LAK on r2SCAN geometries gives an O atom (bonded to 1 In and 2 Zn; 2.62 Å from the defect) at interstitial H (charge -1; as a hydroxyl; nearest metals Ga at 2.5 Å, Zn at 2.5 Å, Ga at 2.9 Å, Zn at 2.9 Å and Zn at 3.2 Å) in amorphous InGaZnO4 with a low mass density of 4.75 g cm⁻³ (remark: such values missed their lab check; a learned potential made the glass; metals trap two of the electrons, and in HSE06 such forms are almost never as stable as charge +1; includes a lasting rearrangement of the glass) a C_Q(¹⁷O) of -3.82 MHz.